First-principles data

- monoclinic HfO2, La at the Hf position, charge -1, atom: Hf with 7 O at 2.04 to 2.26 Å, 3.4 Å from the defect: HSE06 ΔSCF on r2SCAN geometries (remark: such values missed their lab check, which had only other elements; the frozen core may make Hf's shifts 10 to 20% too large) Hf 4f core-level shift (CLS) referenced to the ideal bulk crystal -0.36 eV
- monoclinic HfO2(001) film on an amorphous SiO2 substrate, Hf atom (bonded to 7 O at 2.04 to 2.43 Å; 2.5 Å from the defect's centre; 0.7 Å into the monoclinic HfO2 from the interface) at interstitial H (charge +1; 0.4 Å into the amorphous SiO2 from the interface) in a stack: PBEsol ΔSCF on HSE06 geometries (remark: atoms' shifts narrowly missed their lab check; one small model of the interface; the frozen core made Hf's shifts 21% too large in test molecules) Hf 4f binding energy shift with respect to the same atom without the defect 0.68 eV, initial-state component of the Hf 4f CLS vs. the same atom in the defect-free cell 0.69 eV, final-state contribution to the Hf 4f core-level shift relative to the same atom without the defect -0.01 eV